crystal  space group  system  theory  N(E) within ~0.4 eV of E_F [states/eV per atom]
In₆AsSb₅  P4mm  point defect Cd_In (next to 2 In and 8 Sb), 1 out of 12  DFT-r2SCAN  0.354